* C (Fd-3m), interstitial Fe, charge -1, 1 unpaired electron, no free-carrier scattering, 1e20 defects/cm³: r2SCAN + T-matrix and Boltzmann transport (remark: this method missed its lab check on dopants that give free carriers; leaves out scattering by the defect's spin or reorientation; rough, as its spin state depends on the k-points) mean phonon-defect scattering rate from the force-constant change alone (4 THz) 41 ns⁻¹, mean phonon-defect scattering rate from the force-constant change alone (6 THz) 590 ns⁻¹, mean phonon-defect scattering rate from the force-constant change alone (8 THz) 140 ns⁻¹, mean phonon-defect scattering rate from the force-constant change alone (12 THz) 150 ns⁻¹, mean phonon-defect scattering rate from the force-constant change alone (16 THz) 260 ns⁻¹, mean phonon-defect scattering rate from the force-constant change alone (24 THz) 210 ns⁻¹
* amorphous indium gallium zinc oxide with an atomic ratio of In:Ga:Zn = 1:3:6, O atom (bonded to 2 In and 2 Zn at 2.01 to 2.23 Å), pristine structure from quench run 1: LAK on r2SCAN geometries (remark: such values missed their lab check; a learned potential made the glass) quadrupole coupling C_Q of ¹⁷O 2.95 MHz
* (000-1)-oriented 4H-SiC with bilayer surface steps and an adlayer of H, band of the antisymmetric deformation of SiH3 bonded to Si (2 modes per cell) at the reacting site after the step SiH2(g) + H* → SiH3* (at a surface Si atom at a step's edge; with very narrow terraces), cell covering 2.6 square nanometres: DFT (PBEsol) (remark: not checked against measurements; the product may have lower forms; rough, from few k-points) infrared intensity (per cell, summed over both in-plane directions) 100 km/mol
* diamond-cubic Ge, H in an interstitial position, 1×10²⁰ cm⁻³ of defects in the -1 charge state, neglecting phonon-carrier scattering: HSE06 (partly with r2SCAN force constants) + T-matrix and Boltzmann transport (remark: the same calculation in r2SCAN missed its lab check on dopants that give free carriers; from a small supercell, whose images affect the defect strongly) mean phonon-defect scattering rate from the force-constant change alone (0.5 THz) 0.020 ns⁻¹, mean phonon-defect scattering rate from the force-constant change alone (1 THz) 0.40 ns⁻¹, mean phonon-defect scattering rate from the force-constant change alone (1.5 THz) 5.0 ns⁻¹, mean phonon-defect scattering rate from the force-constant change alone (2 THz) 44 ns⁻¹, mean phonon-defect scattering rate from the force-constant change alone (3 THz) 26 ns⁻¹, mean phonon-defect scattering rate from the force-constant change alone (4 THz) 17 ns⁻¹